Crystal; Space group; Case; Functional; Remark; Result
H2PO4⁻-mediated Hf–O bond scission in the HfO2 model cluster Hf(OH)3-OHf(OH)3 in water; -; plus 3 explicit H2O, etchant conc. 1 M, route beginning with attachment of the incoming group to the metal; r2SCAN-D4/SMD//B3LYP-D4; "this method missed its lab check; the change with temperature is unreliable; the metal has fewer neighbors than in many solids, so may react far more easily than its film; the metal may hold too few waters; ωB97M-V's barriers on metals are below measured ones; forms with a further bridge, which can be much lower, were left out"; "log10 of the pseudo-first-order Eyring rate constant per bond in s⁻¹ at 80 °C and 1 mol/L etchant 7.2; log10 of the pseudo-first-order Eyring rate constant per bond in s⁻¹ at 160 °C and 1 mol/L etchant 8.4"
cleavage of the SiH2-Si back bond (the Si-Si bond) by aqueous OH⁻ and N(CH3)4⁺ on an edge of a ten-atom Si cluster capped with H, representing a Si(100) face; -; reactants plus 3 explicit H2O, preformed etchant complex conc. 1 M, associative mechanism; LC-ωPBE-D3(BJ)/SMD//B3LYP-D4; "this method missed its lab check; no saddle was found, so a constrained structure stands in for it"; Gibbs free energy of TS2 (Si–Si bond cleavage) relative to the separated reactants at 25 °C 56.7 kJ/mol
tetragonal NbAs; I4_1md; suspended (100)-oriented film, 0.69 nm in thickness,, 4-atomic-layer slab, ordered F adsorption on the top side at a coverage of 2.4 × 10¹⁴ atoms/cm²; r2SCAN; a slightly lower magnetic state may exist; DOS(EF) normalised by the number of atoms in the conductor 0.613 states/(eV atom)
fivefold site of ScF3(100); -; "ligand transfer F* + AlCl(CH3)2 → CH3* + AlFCl(CH3), which hands CH3 to a top Sc atom (originally bonded to 5 F; already with 1 CH3 in place of as many F), 1.62 nm² surface cell"; rev-vdW-DF2//r2SCAN+rVV10; "not checked against measurements; a state may be metastable"; reaction energy from the separated reactants to the separated products, in the surface's lowest form found 1.31 eV
HfO2; Pca21; La on Hf's site next to Mg on Hf's site, charge 0, spin 1/2, about C1 symmetry, nucleus: Hf with 7 O at 2.03 to 2.26 Å, 2.11 Å from the atom with the most spin; DD-PBE0 on HSE06 geometries; the electron may be partly the host's own; integrated spin magnetization in the atom's Voronoi volume -0.015 electrons
Cr at the Σ3 (112)[1-10] symmetric tilt grain boundary in fcc Rh; -; one solute atom per 0.71 nm²; r2SCAN; only its sign was checked against measurements; "Rice-Wang change in work of separation per solute atom, solute at its most stable site on either fracture surface (negative if embrittling) -0.27 eV; change in work of separation per area, solute in the most favourable surface site on either side of the fracture -0.06 J m-2"
•C(C)_3 defect near the interface of SiO2 on diamond(111); -; 0.7 Å into the diamond from interface 1, total charge 0, reaction: C• + H2O → C-OH + H; LC-ωPBE; "one path at one site in one model; not checked against measurements"; "forward activation energy 3.48 eV; reverse barrier 1.10 eV; total-energy change from initial to final state 2.39 eV"
GaAs; -; Mg–Li defect pair (Mg_{Ga}–Li_{i}), charge 0, C2v symmetry, local vibrational mode: the 4th highest of 6; r2SCAN; -; "change in harmonic vibrational wavenumber on substituting ⁶Li for ⁷Li in the defect 0.5 cm^-1; ²⁴Mg → ²⁶Mg isotope shift of the harmonic frequency (defect Mg atom substituted) -10.1 cm^-1"
AlCl3* → AlCl2* + Cl* on an Al3Sc(111) slab (Al/Sc-terminated) with a preadsorbed Cp coverage of 3.0 nm⁻²; -; surface cell area 2.03 nm²; harmonic transition-state theory on r2SCAN+rVV10//rev-vdW-DF2; "the same calculation in rev-vdW-DF2 missed its lab check on clean surfaces' barriers; the surface itself rearranges; the saddle has no imaginary mode on a rigid slab; may include a further rebuilding of the surface; may be too fast, as any rise to the separated fragments isn't counted"; "base-10 logarithm of the forward reaction rate constant in s⁻¹ at 200 °C 8.4; base-10 logarithm of the forward reaction rate constant in s⁻¹ at 300 °C 9.1; base-10 logarithm of the forward reaction rate constant in s⁻¹ at 400 °C 9.6"
rutile SnO2; P4_2/mnm; Mg interstitial (Mg_{i}), defects of charge +2 at 1×10²⁰ cm⁻³, no scattering by free electrons or holes, mean over crystal directions; PBEsol (partly with r2SCAN force constants) + T-matrix and Boltzmann transport; "the same calculation in r2SCAN missed its lab check on dopants that give free carriers; the defect's scattering is probably a little low"; "lattice thermal conductivity reduction at room temperature 31 %; excess thermal resistivity at room temperature 12 m K/kW"
interstitial H in amorphous In-Ga-Sn oxide (In:Ga:Sn = 4:1:1); -; mean over sites, Fermi level at the conduction band minimum, against ½H2; HSE06 (relaxed in HSE06); "a learned potential made the glass; not checked against measurements"; "charged-state formation energy (q = +1) -1.18 eV; defect formation energy for q = -1, with only the hydride counted at q = -1 1.48 eV"
gas-phase ligand exchange between ZrCl4 and SiF4 to form ZrCl3F and SiClF3; -; -; CCSD(T)//ωB97X-D3(BJ); not checked against measurements; ΔHr(T = 298 K) 41.9 kJ/mol